Computed values

Task: estimate the SevenNet-0 (machine-learned potential) result for a neutral Cu vacancy in CoCuAl (P3m1) (27-atom cell, from the pure elements).
Answer: energy of formation 1.07 eV

Q: What does MS0 give for Pt on the Pd site in As8Pd3Rh (R-3) (1 of 6 replaced)?
A: The average DOS within approximately ±0.4 eV of the Fermi level is 0.294 states/eV per atom.